Computed values

beta-Si3N4 in P63/m, Mg on Si's site, net spin 1 μB at charge -1 and 0 μB at charge -2; r²SCAN (remark: such values missed their lab check); effective phonon energy (charge -1, along the -1/-2 configuration coordinate): 59 meV; relaxation energy (charge -2, from the geometry of charge -1): 0.77 eV; Huang Rhys factor (charge -2, from the geometry of charge -1): 9.1; effective phonon energy (charge -2, along the -1/-2 configuration coordinate): 75 meV; emission width at 0 K (electron capture at charge -1): 0.64 eV
monoclinic HfO2 in P21/c, N on O's site, on the O site with 3 Hf neighbours at a mean 2.08 Å, net spin 1 μB at charge +2 and 0 μB at charge +1, in a metastable form at charge +2; r²SCAN (remark: one charge is never the lowest (negative U); such values missed their lab check); effective phonon energy (charge +2, along the +2/+1 configuration coordinate): 35 meV; relaxation energy (charge +1, from the geometry of charge +2): 1.26 eV; Huang Rhys factor (charge +1, from the geometry of charge +2): 31; effective phonon energy (charge +1, along the +2/+1 configuration coordinate): 36 meV; emission width at 0 K (electron capture at charge +2): 0.57 eV
gallium nitride, interstitial F atom, M_tot = 0 μ_B at q = +1, M_tot = 1 μ_B at q = 0; DD-r²SCAN (remark: one charge is never the lowest (negative U); one vibration describes it poorly; such values missed their lab check); effective phonon energy (charge +1, along the +1/0 configuration coordinate): 34 meV; effective phonon energy (charge 0, along the +1/0 configuration coordinate): 33 meV
IGZO in P2/m, Li-vacancy pair (Li_Zn–v_In), with an ordered cation distribution, In sublattice site surrounded by 6 O at 2.19 Å on average, net spin moment 3 μB when the charge is +1 and 2 μB when it is 0; DD-r²SCAN (remark: the same atoms are lower as another defect; such values missed their lab check); effective phonon energy (charge +1, along the +1/0 configuration coordinate): 28 meV; relaxation energy (charge 0, from the geometry of charge +1): 1.43 eV; Huang Rhys factor (charge 0, from the geometry of charge +1): 40; effective phonon energy (charge 0, along the +1/0 configuration coordinate): 32 meV; emission width at 0 K (electron capture at charge +1): 0.55 eV